Simulation summary

Calculations on NiCu3Ru4P4 (P-43m, No. 215) with WC (remark: doubtful) yield a D(E) averaged from about 0.4 eV below to about 0.4 eV above EF of 0.413 states/eV per atom.

With AM05, we obtain for Ti6Nb2CN (Fm-3m) a D(E) averaged from about 0.4 eV below to about 0.4 eV above EF of 0.821 states/eV per atom.

Calculations on CaCdSi (Cmcm) with SG4 yield a D(E) averaged from about 0.4 eV below to about 0.4 eV above EF of 0.229 states/eV per atom.

Calculations on SnPd2Mg2Sr2Ge3 (C2, No. 5) with HISS yield a D(E) averaged from about 0.4 eV below to about 0.4 eV above EF of 0.293 states/eV per atom and an alloy formation enthalpy from the I-4m2 parent compounds SrMgPdGe2 and SrMgPdSn2 of 4.709 meV/atom.

Calculations on Ni3Pt6Co2Fe (C2/m, No. 12) with DFT-PBEsol yield a D(E) averaged from about 0.4 eV below to about 0.4 eV above EF of 1.212 states/eV per atom, a spin polarisation of the electronic states near the Fermi level of -52.76 %, a G_VRH of 112.1 GPa, a modulus of elasticity (Hill average) of 292.3 GPa, a max. Γ phonon freq. (computed cell) of 248.7 1/cm and a maximum atom-resolved spin moment of 3.111 μB.

With DFT-r2SCAN, we obtain for ZnCaSi (Cmcm, No. 63) a D(E) averaged from about 0.4 eV below to about 0.4 eV above EF of 0.241 states/eV per atom.

With r2SCAN+SOC, we obtain for AuCuPd2Ba4P4 (Imm2, No. 44) a D(E) averaged from about 0.4 eV below to about 0.4 eV above EF of 0.284 states/eV per atom and an alloy formation enthalpy from the P-6m2 parent compounds Ba2PdCuP2 and Ba2PdAuP2 of -1.568 meV/atom.

Calculations on PdKRb2F6 (I4/m, No. 87) with DFT-HSE06 yield a D(E) averaged from about 0.4 eV below to about 0.4 eV above EF of 0.279 states/eV per atom.

With BEEF-vdW, we obtain for AgRuLa2 (P2_1/m, No. 11) a D(E) averaged from about 0.4 eV below to about 0.4 eV above EF of 0.646 states/eV per atom.

With DFT (LDA), we obtain for ZnRuHf2 (P4/mmm, No. 123) a D(E) averaged from about 0.4 eV below to about 0.4 eV above EF of 0.481 states/eV per atom.

Calculations on SnPb3O (Pm-3m, No. 221) with DFT-r2SCAN yield a D(E) averaged from about 0.4 eV below to about 0.4 eV above EF of 0.266 states/eV per atom.

Calculations on ZrMoS4 (Pmmn) with OFR2 yield a D(E) averaged from about 0.4 eV below to about 0.4 eV above EF of 0.574 states/eV per atom.

With WC, we obtain for WNbAl10 (P312) a D(E) averaged from about 0.4 eV below to about 0.4 eV above EF of 0.417 states/eV per atom.

Calculations on AlB2-type TaB2 (P6/mmm, No. 191) with DFT-PBEsol yield a D(E) averaged from about 0.4 eV below to about 0.4 eV above EF of 0.330 states/eV per atom, a Drude plasma energy ħω_p averaged over directions of 9.225 eV, a bare in-plane plasma frequency ωp,ab of 9.113 eV, a ħω_p,c of 9.446 eV, a direction-averaged ρλ of 5.703 10⁻¹⁶ Ω m² and an in-plane ρλ product of 5.776 10⁻¹⁶ Ω m².

With DFT-r2SCAN, we obtain for Ta2ZrN3 (P-62c) a D(E) averaged from about 0.4 eV below to about 0.4 eV above EF of 0.235 states/eV per atom.

With DFT-PBEsol, we obtain for Ag6Sc3Y (Amm2, No. 38) a D(E) averaged from about 0.4 eV below to about 0.4 eV above EF of 0.699 states/eV per atom, a max. Γ phonon freq. (computed cell) of 216.7 1/cm and an alloy formation enthalpy from the I4/mmm parent compounds Sc2Ag3 and Y2Ag3 of 11.28 meV/atom.